Mg3Rh4Sb (R-3m) by r²SCAN → average atomic basin volume of magnesium from Bader analysis 5.2 Å³, average atomic basin volume of rhodium from Bader analysis 22.1 Å³, average atomic basin volume of antimony from Bader analysis 17.1 Å³
Au5BaCaSi2 (P4/mmm, No. 123) by r²SCAN → average atomic basin volume of barium from Bader analysis 27.6 Å³, average atomic basin volume of calcium from Bader analysis 13.6 Å³, average atomic basin volume of gold from Bader analysis 30.1 Å³, average atomic basin volume of silicon from Bader analysis 13.3 Å³
BBrMg2N2 (C2/c, No. 15) by r²SCAN → average atomic basin volume of magnesium from Bader analysis 5.8 Å³, average atomic basin volume of boron from Bader analysis 2.8 Å³, average atomic basin volume of nitrogen from Bader analysis 21.6 Å³, average atomic basin volume of bromine from Bader analysis 35.0 Å³
Br6CeKLi2 (R3, No. 146) by r2SCAN+U → average atomic basin volume of potassium from Bader analysis 21.9 Å³, average atomic basin volume of lithium from Bader analysis 4.2 Å³, average atomic basin volume of cerium from Bader analysis 21.7 Å³, average atomic basin volume of bromine from Bader analysis 41.7 Å³
BaBr6CsPu (P-31c, No. 163) by r2SCAN+U → average atomic basin volume of cesium from Bader analysis 41.5 Å³, average atomic basin volume of barium from Bader analysis 29.2 Å³, average atomic basin volume of plutonium from Bader analysis 21.6 Å³, average atomic basin volume of bromine from Bader analysis 45.3 Å³
Fr3IrF6 (C2/m) by r²SCAN → average atomic basin volume of francium from Bader analysis 39.5 Å³, average atomic basin volume of iridium from Bader analysis 14.0 Å³, average atomic basin volume of fluorine from Bader analysis 15.9 Å³
C16H13NO (P-1, No. 2) by r2SCAN+rVV10 → average atomic basin volume of carbon from Bader analysis 10.4 Å³, average atomic basin volume of hydrogen from Bader analysis 6.2 Å³, average atomic basin volume of oxygen from Bader analysis 17.2 Å³, average atomic basin volume of nitrogen from Bader analysis 14.0 Å³
LaCu3Al2 (Cmcm) by r²SCAN → average atomic basin volume of lanthanum from Bader analysis 23.1 Å³, average atomic basin volume of copper from Bader analysis 20.6 Å³, average atomic basin volume of aluminum from Bader analysis 9.8 Å³
Al3Hf2Rh (R-3m, No. 166) by r²SCAN → average atomic basin volume of hafnium from Bader analysis 16.1 Å³, average atomic basin volume of rhodium from Bader analysis 28.3 Å³, average atomic basin volume of aluminum from Bader analysis 13.1 Å³
Mo3Ti2V2 (R-3m, No. 166) by r²SCAN → average atomic basin volume of titanium from Bader analysis 10.8 Å³, average atomic basin volume of vanadium from Bader analysis 12.8 Å³, average atomic basin volume of molybdenum from Bader analysis 20.0 Å³
C13H9ClO2 (P-1) by r2SCAN+rVV10 → average atomic basin volume of carbon from Bader analysis 10.3 Å³, average atomic basin volume of hydrogen from Bader analysis 6.3 Å³, average atomic basin volume of oxygen from Bader analysis 15.5 Å³, average atomic basin volume of chlorine from Bader analysis 30.1 Å³
AuMg3 (P6_3cm, No. 185) by r²SCAN → average atomic basin volume of magnesium from Bader analysis 7.8 Å³, average atomic basin volume of gold from Bader analysis 56.1 Å³
Mn3P2Pd (Pmc2_1, No. 26) by r²SCAN → average atomic basin volume of manganese from Bader analysis 11.1 Å³, average atomic basin volume of palladium from Bader analysis 16.4 Å³, average atomic basin volume of phosphorus from Bader analysis 17.5 Å³
Ag2Ca5Si2 (Cmce, No. 64) by r²SCAN → average atomic basin volume of calcium from Bader analysis 15.7 Å³, average atomic basin volume of silver from Bader analysis 42.2 Å³, average atomic basin volume of silicon from Bader analysis 38.2 Å³
BiCo6Y12 (Im-3, No. 204) by r²SCAN → average atomic basin volume of yttrium from Bader analysis 20.2 Å³, average atomic basin volume of cobalt from Bader analysis 26.5 Å³, average atomic basin volume of bismuth from Bader analysis 48.3 Å³
GeSe3Sr (C2/m, No. 12) by r2SCAN+rVV10 → average atomic basin volume of strontium from Bader analysis 20.6 Å³, average atomic basin volume of germanium from Bader analysis 15.4 Å³, average atomic basin volume of selenium from Bader analysis 33.8 Å³
Cu2In7La3 (R-3m, No. 166) by r²SCAN → average atomic basin volume of lanthanum from Bader analysis 25.9 Å³, average atomic basin volume of copper from Bader analysis 17.4 Å³, average atomic basin volume of indium from Bader analysis 25.6 Å³
S7Sc5 (C2/m, No. 12) by r²SCAN → average atomic basin volume of scandium from Bader analysis 10.3 Å³, average atomic basin volume of sulfur from Bader analysis 25.7 Å³
Br6GdTl3 (C2, No. 5) by r2SCAN+rVV10 → average atomic basin volume of thallium from Bader analysis 32.8 Å³, average atomic basin volume of gadolinium from Bader analysis 17.1 Å³, average atomic basin volume of bromine from Bader analysis 40.4 Å³
B2Co5Mg2Si (P4/mbm, No. 127) by r²SCAN → average atomic basin volume of magnesium from Bader analysis 4.8 Å³, average atomic basin volume of cobalt from Bader analysis 12.8 Å³, average atomic basin volume of silicon from Bader analysis 11.8 Å³, average atomic basin volume of boron from Bader analysis 8.2 Å³
Fe14IrNi (Cmmm, No. 65) by r²SCAN → average atomic basin volume of iron from Bader analysis 11.5 Å³, average atomic basin volume of nickel from Bader analysis 12.3 Å³, average atomic basin volume of iridium from Bader analysis 18.3 Å³
AuRh4Y5 (P4/mmm, No. 123) by r²SCAN → average atomic basin volume of yttrium from Bader analysis 14.8 Å³, average atomic basin volume of rhodium from Bader analysis 25.9 Å³, average atomic basin volume of gold from Bader analysis 28.5 Å³
Au3HfNaTe4 (P-43m, No. 215) by r2SCAN+rVV10 → average atomic basin volume of sodium from Bader analysis 10.2 Å³, average atomic basin volume of gold from Bader analysis 29.7 Å³, average atomic basin volume of hafnium from Bader analysis 15.4 Å³, average atomic basin volume of tellurium from Bader analysis 39.7 Å³
Br8CsFe2Sr (P-1, No. 2) by r2SCAN+U+rVV10 → average atomic basin volume of cesium from Bader analysis 39.6 Å³, average atomic basin volume of strontium from Bader analysis 20.0 Å³, average atomic basin volume of iron from Bader analysis 13.5 Å³, average atomic basin volume of bromine from Bader analysis 40.8 Å³